* Nb6TeSe2 (space group C2/m, monoclinic): r2SCAN+rVV10 Se 4p electron count per atom (filled states) 4.3, band center ε_4p − E_F of occupied Se states -4.75 eV
* CoFeAm2O6 (space group P21/c): r2SCAN+U Am 5f electron count per atom (filled states) 6.2, occupied Am 5f band center relative to the valence band maximum -1.01 eV, O 2p electron count per atom (filled states) 4.9, occupied O 2p band center relative to the valence band maximum -4.36 eV
* La3PuO7 (space group Cmcm): r2SCAN+U La 5d electron count per atom (filled states) 1.1, occupied La 5d band center relative to the valence band maximum -2.42 eV, La 4f electron count per atom (filled states) 0.2, occupied La 4f band center relative to the valence band maximum -1.40 eV, Pu 6d electron count per atom (filled states) 1.5, occupied Pu 6d band center relative to the valence band maximum -3.33 eV
* lithium gold sulfide Li3AuS2 (space group Ibam, orthorhombic): r²SCAN Au 5d electron count per atom (filled states) 9.6, occupied Au 5d band center relative to the valence band maximum -3.37 eV, S 3p electron count per atom (filled states) 5.2, occupied S 3p band center relative to the valence band maximum -2.39 eV
* intermetallic Cu11Ga (space group Cmmm, orthorhombic): r²SCAN Cu 3d electron count per atom (filled states) 9.8, band center ε_3d − E_F of occupied Cu states -3.14 eV, Ga 4s electron count per atom (filled states) 1.4, band center ε_4s − E_F of occupied Ga states -7.23 eV, Ga 4p electron count per atom (filled states) 2.9, band center ε_4p − E_F of occupied Ga states -4.24 eV
* K2V(CO3)(PO4) (space group P21/m): r2SCAN+U K 3p electron count per atom (filled states) 6.0, occupied K 3p band center relative to the valence band maximum -12.84 eV, V 3d electron count per atom (filled states) 3.1, occupied V 3d band center relative to the valence band maximum -2.12 eV, C 2p electron count per atom (filled states) 1.4, occupied C 2p band center relative to the valence band maximum -6.97 eV
* intermetallic CeCr2Al20 (space group Fd-3m, cubic): r²SCAN Al 3p electron count per atom (filled states) 2.1, band center ε_3p − E_F of occupied Al states -4.31 eV
* intermetallic La3RuIn (space group P-1, triclinic): r²SCAN In 5s electron count per atom (filled states) 1.2, band center ε_5s − E_F of occupied In states -5.42 eV, In 5p electron count per atom (filled states) 2.2, band center ε_5p − E_F of occupied In states -1.34 eV
* TlCs2PCl6 (space group Fm-3m, cubic): r2SCAN+rVV10 Cl 3p electron count per atom (filled states) 5.5, occupied Cl 3p band center relative to the valence band maximum -3.93 eV
* C6H20Cl2N4O4S (space group C2/c, monoclinic): r2SCAN+rVV10 N 2p electron count per atom (filled states) 3.0, occupied N 2p band center relative to the valence band maximum -5.21 eV, S 3p electron count per atom (filled states) 1.2, occupied S 3p band center relative to the valence band maximum -5.48 eV, Cl 3p electron count per atom (filled states) 5.1, occupied Cl 3p band center relative to the valence band maximum -3.18 eV
* barium protactinium zirconium oxide Ba3PaZr2O9 (space group P-3m1, trigonal): r²SCAN Ba 5p electron count per atom (filled states) 5.9, band center ε_5p − E_F of occupied Ba states -15.09 eV, Pa 6d electron count per atom (filled states) 1.5, band center ε_6d − E_F of occupied Pa states -6.53 eV, Pa 5f electron count per atom (filled states) 1.8, band center ε_5f − E_F of occupied Pa states -2.88 eV
* intermetallic Zr5CuIn4 (space group P4/mmm, tetragonal): r²SCAN In 5p electron count per atom (filled states) 2.3, band center ε_5p − E_F of occupied In states -2.82 eV
* C12H12CuN4O4 (space group C2/c): r2SCAN+rVV10 N 2p electron count per atom (filled states) 3.9, occupied N 2p band center relative to the valence band maximum -5.58 eV, H 1s electron count per atom (filled states) 0.6, occupied H 1s band center relative to the valence band maximum -6.96 eV
* HoYNBr3 (space group C2/m): r2SCAN+rVV10 Ho 5d electron count per atom (filled states) 1.7, occupied Ho 5d band center relative to the valence band maximum -2.42 eV, Y 4d electron count per atom (filled states) 1.5, occupied Y 4d band center relative to the valence band maximum -2.26 eV, N 2p electron count per atom (filled states) 4.1, occupied N 2p band center relative to the valence band maximum -1.04 eV
* CsPtP2O8 (space group R-3, rhombohedral): r²SCAN Cs 5p electron count per atom (filled states) 6.0, band center ε_5p − E_F of occupied Cs states -5.58 eV, Pt 5d electron count per atom (filled states) 7.4, band center ε_5d − E_F of occupied Pt states -4.23 eV, P 3p electron count per atom (filled states) 1.1, band center ε_3p − E_F of occupied P states -5.22 eV
* Ba2Pt8As (space group Amm2): r²SCAN Ba 5p electron count per atom (filled states) 6.0, band center ε_5p − E_F of occupied Ba states -12.66 eV, Pt 5d electron count per atom (filled states) 9.0, band center ε_5d − E_F of occupied Pt states -2.98 eV, As 4s electron count per atom (filled states) 1.6, band center ε_4s − E_F of occupied As states -12.45 eV
* lutetium niobium oxide LuNbO4 (space group C2/m, monoclinic): r²SCAN Lu 5d electron count per atom (filled states) 1.1, occupied Lu 5d band center relative to the valence band maximum -2.59 eV, Lu 4f electron count per atom (filled states) 14, occupied Lu 4f band center relative to the valence band maximum -1.29 eV, Nb 4d electron count per atom (filled states) 2.5, occupied Nb 4d band center relative to the valence band maximum -3.30 eV
* bismuth protactinium telluride BiPaTe4 (space group P2/m, monoclinic): r2SCAN+rVV10 Te 5s electron count per atom (filled states) 1.8, occupied Te 5s band center relative to the valence band maximum -10.10 eV, Te 5p electron count per atom (filled states) 4.2, occupied Te 5p band center relative to the valence band maximum -1.69 eV
* strontium calcium tungsten oxide Sr2CaWO6 (space group C2/m, monoclinic): r²SCAN W 5d electron count per atom (filled states) 3.0, occupied W 5d band center relative to the valence band maximum -3.87 eV, O 2p electron count per atom (filled states) 5.1, occupied O 2p band center relative to the valence band maximum -1.76 eV
* intermetallic TaNbSn (space group I4mm, tetragonal): r²SCAN Ta 5d electron count per atom (filled states) 4.0, band center ε_5d − E_F of occupied Ta states -2.13 eV, Nb 4d electron count per atom (filled states) 4.4, band center ε_4d − E_F of occupied Nb states -2.09 eV, Sn 5s electron count per atom (filled states) 1.2, band center ε_5s − E_F of occupied Sn states -8.49 eV
* BiSn3Te4 (space group R-3m): r2SCAN+rVV10 Bi 6s electron count per atom (filled states) 2.0, band center ε_6s − E_F of occupied Bi states -11.56 eV, Bi 6p electron count per atom (filled states) 2.8, band center ε_6p − E_F of occupied Bi states -3.83 eV, Sn 5s electron count per atom (filled states) 1.9, band center ε_5s − E_F of occupied Sn states -6.87 eV
* intermetallic ScMgAuAl (space group F-43m, cubic): r²SCAN Sc 3d electron count per atom (filled states) 2.1, band center ε_3d − E_F of occupied Sc states -2.25 eV, Au 5d electron count per atom (filled states) 9.6, band center ε_5d − E_F of occupied Au states -5.32 eV, Al 3p electron count per atom (filled states) 2.9, band center ε_3p − E_F of occupied Al states -2.80 eV
* lanthanum iridium germanide La2IrGe2 (space group C2/m, monoclinic): r²SCAN Ge 4s electron count per atom (filled states) 1.4, band center ε_4s − E_F of occupied Ge states -8.52 eV, Ge 4p electron count per atom (filled states) 2.8, band center ε_4p − E_F of occupied Ge states -2.56 eV
* Sr2YRh4Sn3 (space group P-4m2): r²SCAN Sn 5p electron count per atom (filled states) 2.9, band center ε_5p − E_F of occupied Sn states -2.93 eV